Computed values

PBEsol on r2SCAN+rVV10 geometries run on freestanding (101)-oriented tetragonal ZrO2 (P42/nmc) thin film with a thickness of 6 cation layers, indices referred to a 3.6 × 3.6 × 5.2 Å cell, clean surfaces, 1 Sr substituting for Zr and 1 O vacancy per 45 Å² surface cell, dopants in the top cation layer (remark: the same calculation in r2SCAN+rVV10 missed its lab check; the doped film is only metastable with the dopants in the middle) finished: segregation energy from the film's middle (negative if favorable) = -1.813 eV per Sr
LDA on r2SCAN+rVV10 geometries run on Pca2_1 Hf0.5Zr0.5O2 (001) slab in vacuum (6 cation layers), polar axis c, Hf and Zr in alternate planes, 1×2 cell, with 2 × (OH⁻ added on the positive face and H⁺ added on the negative face), doped with 1 Sr for Hf and 1 O vacancy per 53 Å² cell, dopants in the outermost cation layer at the polarization's negative face (remark: the same calculation in r2SCAN+rVV10 missed its lab check; the doped film is only metastable with the dopants in the middle) finished: segregation energy from the film's middle (negative if favorable) = -1.600 eV per Sr